Calculated properties

Ga$_{7}$P$_{4}$As$_{3}$ (No. 146), neutral P interstitial, pure-element reservoirs, 42-atom supercell
functional: MACE-MPA-0 (machine-learned potential)
formation enthalpy: 2.7 eV